Task: estimate the r²SCAN+rVV10 result for trigonal ZrGeSi2O8 (P3, trigonal) (remark: doubtful: it includes the strain energy of another functional's geometry).
Answer: formation energy -2.80 eV per atom

Task: estimate the DFT-LDA result for monoclinic GaAlBP3 (Cm, monoclinic) (remark: doubtful: it includes the strain energy of another functional's geometry).
Answer: formation energy -0.34 eV per atom